ZnV₂C MAX phase / DFT-r2SCAN / maximum ρλ over the transport axes 28.2 ×10⁻¹⁶ Ω m²
RbLiMgB₄H₁₆ (Aea2) / DFT-r2SCAN / principal EFG component Vzz at the Rb site 1.39 ×10²¹ V/m² / (Vxx − Vyy)/Vzz at the Rb site 0.40 / magnitude of e²qQ/h at the Rb site 4.48 MHz / highest nuclear quadrupole resonance frequency of rubidium 2.30 MHz / principal EFG component Vzz at the Li site -0.062 ×10²¹ V/m² / (Vxx − Vyy)/Vzz at the Li site 0.58
Fe₇Se₈ (P3₁21) / DFT-r2SCAN / bulk modulus B0 67 GPa
C₁₀H₈Br₂Cl₂CuN₂ (P2₁/c) / r²SCAN+rVV10 / principal EFG component Vzz at the Cl site 12.0 ×10²¹ V/m² / (Vxx − Vyy)/Vzz at the Cl site 0.36 / magnitude of e²qQ/h at the Cl site 23.8 MHz / highest nuclear quadrupole resonance frequency of chlorine 12.1 MHz
Fe₄MoTi₅ (P4/mmm) / DFT-r2SCAN / unscreened Drude plasma frequency ħω_p 4.20 eV / minimum unscreened plasma energy over polarizations 2.76 eV / lowest volume plasmon energy Ep 10.33 eV / solar absorptance αs (opaque) 41 % / visible light transmission (VLT) through a 10 nm film 12 % / hyperbolic window width 0.00 eV
MnCaTeO₆ (P312) / r²SCAN+U shifted to the HSE06 gap / n(0) 2.01 / clamped-ion dielectric permittivity ε(∞) 4.03 / refractive index at 589 nm 2.07 / optical anisotropy Δn in the long-wavelength limit 0.151 / birefringence value (Δn) at λ = 589 nm 0.175 / V-number 23
Rh₄Er₅Ge₁₀ (P4/mbm) / DFT-r2SCAN / Er 5d partial density of states at the Fermi level per eV per Er atom 0.40 / Rh 4d partial density of states at the Fermi level per eV per Rh atom 0.37 / Ge 4s partial density of states at the Fermi level per eV per Ge atom 0.031 / Ge 4p partial density of states at the Fermi level per eV per Ge atom 0.23
GaRh₂La₂ (C2/c) / DFT-r2SCAN / maximum ρλ over the transport axes 35.5 ×10⁻¹⁶ Ω m²